Calculated properties

We ran r2SCANh on ordered Sc₂W₀.₁₂₅Mo₀.₈₇₅O₆ in Fmmm and found that its volume is 11.6 Å³/atom.
When the (100) facet of CoTaTe₃ in P2₁/m is calculated with r2SCAN meta-GGA, the work function is 4.79 eV.